Calculated properties

Compound & Symmetry & Method & Result \\
\hline
LaGaSi & I41md & r2SCAN+rVV10 & shear modulus 56 GPa; Young's modulus 137 GPa \\
monoclinic Ni$_2$Te$_3$O$_8$ & C2/c, No. 15 & HSE06 & calculated band gap 4.27 eV \\
trigonal GeSiO$_4$ & P3$_1$21, No. 152 & r²SCAN & electronic permittivity 2.65; lowest optical vibration at Γ 59 cm⁻¹; highest vibration at Γ, with the longitudinal shift 1119 cm⁻¹ \\
orthorhombic niobium telluride (NbTe$_3$) & Cmcm, No. 63 & r2SCAN+D4 & bulk modulus 40 GPa \\